With r2SCAN on HSE06 geometries, we obtain for La on Zr's site next to Y on Zr's site in monoclinic ZrO2 [P21/c] (charge -1, spin 1/2, about C1 symmetry, nucleus: Zr with 7 O at 2.04 to 2.34 Å, 4.02 Å from the atom with the most spin) (remark: this charge is never the stable one) an e²qQ/h (⁹¹Zr) of 29.4 MHz and a spin-up minus spin-down electron count in the atom's Voronoi cell of 0.006 electrons.
With PBEsol, we obtain for Hf diffusion along the Σ7 (21-30)[0001] symmetric tilt grain boundary in hcp Ru (remark: the same calculation in r2SCAN missed its lab check) a diffusion activation energy along [4-510], including any defect formation of 5.23 eV.
Calculations on the reaction N(surface) + 3/2 Br2(g) → 3 Br(surface) + 1/2 N2(g) on originally adsorbate-free β-Si3N4(10-10) with 4.5 × 10¹⁴ N atoms/cm² each replaced by 3 Br (1.32 nm² surface cell) with RPBE//r2SCAN+rVV10 (remark: not checked against measurements; a rebuilt layer, which a real surface needn't reach) yield a ΔEr averaged over coverage from 0 to this value of -3.66 eV.
With PBEsol (partly with r2SCAN force constants) + T-matrix, we obtain for P_i in cubic boron arsenide [F-43m, #216] (charge state +1) (remark: not checked against measurements; from a small supercell, whose images affect the defect strongly) a lowest phonon resonance frequency (sharp or broad resonance) in the scattering phase shifts of 1.9 THz.
With r2SCAN, we obtain for an H-decorated As vacancy near the Al2O3 interface on the As-terminated In0.5Ga0.5As(001) surface (1.1 Å deep in In0.5Ga0.5As, interface 1, top As-terminated In0.5Ga0.5As(001)/Al2O3 interface) (remark: one site in one model; one charge is only metastable; its depth differs with its charge; the same calculation in HSE06 missed its lab check) a Fermi level position above the In0.5Ga0.5As VBM where the stable charge state changes between +2 and 0 of 0.52 eV and a Fermi level position above the In0.5Ga0.5As VBM where the stable charge state changes between +1 and 0 of 0.55 eV.
Calculations on a Ga atom (bonded to 5 O; 2.43 Å from the defect) at interstitial H (charge -1; as a hydroxyl; nearest metals Ga at 2.4 Å, In at 2.7 Å, Ga at 2.8 Å, Ga at 3.0 Å and Ga at 3.0 Å) in amorphous InGaZnO_x (In/Ga/Zn molar ratio 3/2/1) with r2SCAN (remark: such values missed their lab check; a learned potential made the glass; metals trap two of the electrons, and in HSE06 such forms are almost never as stable as charge +1) yield a gallium-71 quadrupolar coupling C_Q of -14.7 MHz and a quadrupole asymmetry parameter η of 0.80.
Calculations on Mo(CO)6 adsorbed on fluorinated anatase TiO2(101), with 5.2 terminal F and 5.2 bridging F per nm² (intact molecule, surface coverage 0.86 nm^-2) with r2SCAN+rVV10 (remark: not checked against measurements; the gap nearly closes, so it's sensitive to the cell and method) yield a ΔE_ads (negative means binding) of -0.51 eV.
With HSE06 on r2SCAN geometries, we obtain for a Ga atom (bonded to 4 O; 3.19 Å from the defect) at interstitial H (charge -1; as H on metal; nearest metals Ga at 1.5 Å, Ga at 2.5 Å, Ga at 2.8 Å, Ga at 3.0 Å and Ga at 3.1 Å) in amorphous gallium zinc oxide with an atomic Ga:Zn ratio of 2:1 (remark: such values missed their lab check; a learned potential made the glass; usually not the lowest form at this charge; the sign means little, as η is near 1) a gallium-71 quadrupolar coupling C_Q of 12.5 MHz.